| formula | system | method | remark | Bader atomic charge Q of the attacked zinc centre [e] | q_Bader(leaving O) [e] | partial charge (Bader) on the molecule's N [e] | Bader effective charge of the H atom that undergoes transfer [e] |
|---|---|---|---|---|---|---|---|
| a-ZnSnO3 | reaction Zn-O + NH3 → Zn-NH2 + H-O of one molecule with one Zn-O bond, at a 2.09 Å Zn–O bond taken as representative, attacked Zn coordinated to 4 O, leaving O to 2 Sn and 1 Zn at angles of 95° and 140° to the bond, FS | r²SCAN+rVV10 | a learned potential made the glass; other bonds change too | 1.27 | -1.32 | -1.38 | 0.64 |